| Formula | Symmetry | Case | Theory | Lowest optical phonon frequency at Γ (imaginary shown as negative) [cm-1] |
|---|---|---|---|---|
| Co2HfGa | P4/mmm | +1.5% biaxial strain in the (001) plane | HSE06 | 104.8 |
| K2LiAs | R3m | - | HSE06 | 103.6 |